Calculated properties

La1 Se1 Si1 Y1 (R3m, #160) by OFR2 => density of states within about 0.2 eV of the Fermi level 0.271 states/eV per atom, mean Fermi velocity 3.585 10⁵ m/s
Au1 Ge2 P4 Si1 (Fmm2, #42) by hybrid DFT (HSE06) (remark: doubtful: the cell's symmetry or starting geometry may have kept it from a lower structure) => density of states within about 0.2 eV of the Fermi level 0.268 states/eV per atom
Ru1 W1 (Pmma, #51) by HSEsol+SOC => density of states within about 0.2 eV of the Fermi level 0.747 states/eV per atom, mean Fermi velocity 4.396 10⁵ m/s
Ge2 Nb1 V2 Zr1 (P4mm, #99) by LDA (VWN) => density of states within about 0.2 eV of the Fermi level 0.469 states/eV per atom
Al7 Ru1 (Fmmm, #69) by hybrid DFT (HSE06) (remark: doubtful: the average over energy may be far from the value at the Fermi level itself, and can even change the other way) => density of states within about 0.2 eV of the Fermi level 0.292 states/eV per atom
Hg1 Pt4 (R3̄m, #166) by DFT-LDA => density of states within about 0.2 eV of the Fermi level 1.290 states/eV per atom
Zn3Ag (P-6m2), on the lattice of Au3Ag by hybrid DFT (HSE06) (remark: doubtful) => density of states within about 0.2 eV of the Fermi level 0.269 states/eV per atom, mean Fermi velocity 10.05 10⁵ m/s
Fe2 Ge1 In1 (Fm3̄m, #225) by DFT-LDA (remark: not the ground state) => density of states within about 0.2 eV of the Fermi level 1.097 states/eV per atom, mean Fermi velocity 2.402 10⁵ m/s, largest spin moment on one atom 0.000 μB
CuAu-type MgIn by PBEsol+SOC => density of states within about 0.2 eV of the Fermi level 0.379 states/eV per atom
Mg3PdAl3Ge2 (P-62m) by SCAN+rVV10 => density of states within about 0.2 eV of the Fermi level 0.178 states/eV per atom
Co1 Ga1 Mn2 (F4̄3m, #216), +2.4% biaxial strain in the (111) plane, other dimensions held by DFT (PBEsol) (remark: doubtful) => density of states within about 0.2 eV of the Fermi level 0.326 states/eV per atom, mean Fermi velocity 1.685 10⁵ m/s, spin polarisation near the Fermi level 78.33 %, largest spin moment on one atom 2.752 μB, energy relative to the unstrained cell 17.85 meV/atom, mean in-plane stress, positive in tension 9.805 GPa
Al1 Rh2 W1 (I4/mmm, #139) by DFT (PBEsol) => density of states within about 0.2 eV of the Fermi level 0.885 states/eV per atom, mean Fermi velocity 2.906 10⁵ m/s, shear modulus (Hill average) 84.42 GPa, Young's modulus (Hill average) 228.5 GPa, elastic constant C11 321.3 GPa, elastic constant C12 231.9 GPa
VMo5 (Cmmm) by r²SCAN+SOC => density of states within about 0.2 eV of the Fermi level 0.498 states/eV per atom
ordered TiSe₀.₅S₀.₅ (Imma, #74) by DFT (PBEsol) => density of states within about 0.2 eV of the Fermi level 0.729 states/eV per atom
Au1 Ba2 Pt1 (Amm2, #38), at 6 GPa by DFT-LDA => density of states within about 0.2 eV of the Fermi level 0.533 states/eV per atom, mean Fermi velocity 5.423 10⁵ m/s
Mg2 Y1 (I4/mmm, #139) by DFT-LDA => density of states within about 0.2 eV of the Fermi level 0.893 states/eV per atom, mean Fermi velocity 4.207 10⁵ m/s, shear modulus (Hill average) 25.47 GPa, Young's modulus (Hill average) 63.72 GPa, elastic constant C11 67.38 GPa, elastic constant C12 23.62 GPa